{"compound": "zinc telluride", "space_group": "#216", "system": "tensile loading in the [111] direction, uniaxial stress state", "method": "DFT-PBEsol", "true stress in tension at 15% strain [GPa]": 8.24, "true stress in tension at 16.2% strain [GPa]": 8.07, "true stress in tension at 17.5% strain [GPa]": 7.67}